Simulation summary

MACE-MPA-0 (machine-learned potential) gives monoclinic PbGe3O8 (P2) a formation energy of -1.51 eV per atom.
DFT (r2SCAN) predicts that tetragonal Y2ZrSb3 (I4/mmm) has a lattice constant a of 4.299 Å, a lattice constant c of 18.18 Å, a density of 6.269 g/cm³, a mean distance to the nearest neighbour of 2.994 Å and a shortest distance between two atoms of 2.948 Å.
hybrid DFT (HSE06) predicts that tetragonal Y3Ge2 (P4/mbm) (remark: doubtful: it includes the strain energy of another functional's geometry) has a formation energy of -0.91 eV per atom.
As measured, ZrS2 (phase not stated) has a band gap of 1.7 eV (bulk). DFT (PBEsol) gives hexagonal ZrS2 (P63mc) a calculated widest gap near the Fermi level of 0.884 eV and a calculated gap between filled and empty levels of 0.884 eV.
r²SCAN+SOC predicts that a neutral C vacancy in GeSi8C (Cm) (60-atom cell, from the pure elements) (remark: doubtful: it includes the strain energy of another functional's geometry) has a formation energy of 1.30 eV.
hybrid DFT (HSE06) predicts that a neutral Ni vacancy (5-fold site) in Ca2Ni3AlSi4 (P-4m2) (30-atom cell) has a density of states within about 0.4 eV of the Fermi level of 0.307 states/eV per atom.
DFT (r2SCAN) predicts that the rhombohedral Fe2Sb3 (10-11) surface (R-3c) (10.4 Å thick layer) (remark: doubtful) has a work function of 4.58 eV.
BLYP predicts that neutral interstitial N in tetragonal Pt4Cu3Sn (I4/mmm) (supercell of 32 atoms) has a density of states within about 0.4 eV of the Fermi level of 0.389 states/eV per atom.
DFT (r2SCAN) gives triclinic InAlGaAs2Sb (P1) a longitudinal speed of sound in a polycrystal of 4.650 km/s, a transverse speed of sound in a polycrystal of 2.658 km/s and an elastic Debye temperature of 294.5 K.
hybrid DFT (HSE06) gives a neutral Si vacancy (next to 4 Si, 2 Ta and 2 V) in monoclinic TiTa2VSi8 (C2) (supercell of 36 atoms) a density of states within about 0.4 eV of the Fermi level of 0.295 states/eV per atom.
DFT (PBEsol) predicts that tetragonal CaPtPdGa2 (P4/nmm) has a density of states within about 0.2 eV of the Fermi level of 0.428 states/eV per atom, a shear modulus (Hill average) of 31.61 GPa, a Young's modulus (Hill average) of 86.48 GPa, an elastic constant C11 of 123.2 GPa, an elastic constant C12 of 94.28 GPa and an elastic constant C13 of 99.34 GPa.
MS0 predicts that the (100) surface of BeZn2Te3 (Imm2) (10.4 Å film) has an ionization potential of 5.39 eV.
GW (G0W0 from r²SCAN) gives monoclinic Ge5Si (P2/m) a calculated widest gap near the Fermi level of 0.742 eV and a calculated gap between filled and empty levels of 0.742 eV.
PBEsol+D3(BJ) predicts that monoclinic Ga3Al2NP4 (Cm) has a calculated band gap of 0.81 eV.
r²SCAN+rVV10 gives the gamma-MnO2 (001) surface (C2/m) (10.5 Å thick layer) (remark: not the ground state) a largest spin moment on one atom of 2.683 μB.
DFT (LDA) predicts that the (110) surface of HC2N3 (Cmc21) (7.7 Å film) has an ionization potential of 6.96 eV.
HSE12 gives tetragonal Ta4Nb4Mo (I4/mmm) a calculated band gap of 0.00 eV.
hybrid DFT (HSE06) gives a neutral O vacancy (site 1 of 8) in Mg3Ga2GeO8 (Cm) (28-atom cell) a mean outward shift of the defect site's first shell of neighbours of 0.141 Å and a largest shift of a host atom of 0.371 Å.
DFT (LDA) gives orthorhombic Y3Zn2Al3 (Cmcm) a density of states within about 0.4 eV of the Fermi level of 0.714 states/eV per atom.
DFT (PBEsol) gives La4N2SSe2 (C2/m) a lowest optical phonon at the zone centre (negative if imaginary) of 75.28 cm⁻¹.
DFT (r2SCAN) gives the rhombohedral Fe2CoNi2 (10-11) surface (R-3m) (4.3 Å thick layer) a net magnetic moment of 1.88 μB per atom.
DFT (PBEsol) gives the tetragonal V3Si2 (100) surface (P4/mbm) (12.6 Å thick layer) a surface energy of 2.83 J/m².
TM gives the monoclinic Pb2CdSeTe2 (110) surface (C2/m) (12.5 Å thick layer) an ionization potential of 4.80 eV.
optB88-vdW predicts that the tetragonal BaMn2PAs (100) surface (I4mm) (3.8 Å thick layer) (remark: doubtful: it includes the strain energy of another functional's geometry) has a surface energy of 1.34 J/m².
DFT (r2SCAN) predicts that a neutral Sn vacancy (site 1 of 2) in SnGe5 (Cm) (36-atom cell, Ge-rich) has a formation energy of 2.65 eV.
hybrid DFT (HSE06) predicts that the (110) surface of Ga2SiS (I-42d) (9.8 Å film) has a calculated smallest direct gap of 1.533 eV.
hybrid DFT (HSE06) predicts that B-site Be in rhombohedral BaB2VO6 (R-3) (sublattice concentration 1/8) (remark: doubtful) has a calculated widest gap near the Fermi level of 1.319 eV.
DFT (r2SCAN) predicts that monoclinic Au5Zn2 (C2/c) has a formation energy of -0.14 eV per atom.
r²SCAN+SOC gives Sn-site Si (site 3 of 3) in tetragonal Ru5Sn7 (I4mm) (sublattice concentration 1/21) a density of states within about 0.4 eV of the Fermi level of 0.657 states/eV per atom.
hybrid DFT (HSE06) predicts that a neutral P antisite on the In site in orthorhombic In2Ga2P3As (Amm2) (supercell of 32 atoms) has a calculated widest gap near the Fermi level of 0.605 eV and a calculated gap between filled and empty levels of 0.605 eV.
hybrid DFT (HSE06) predicts that the rhombohedral Hg2Zn3SeTe4 (11-20) surface (R3m) (4.4 Å thick layer) has a mean distance to the nearest neighbour of 2.568 Å, a distance between the film's outermost nuclei of 2.997 Å and a shortest distance between two atoms of 2.411 Å.
hybrid DFT (HSE06) predicts that rhombohedral Sc3O (R-3c) has a density of states within about 0.2 eV of the Fermi level of 0.818 states/eV per atom.